| compound | space group | functional | lowest ω_opt(Γ) (< 0 if imaginary) [1/cm] |
|---|---|---|---|
| YZnSi | I41md | HSE06 | 99.01 |